{"formula": "amorphous Fe72B28", "xc": "r2SCAN", "remark": "a learned potential made the glass", "dens. [g/cm3]": 7.183, "⟨CN⟩": 11.98, "average bond distance [Å]": 2.421, "ΔEf [eV/atom]": -0.014}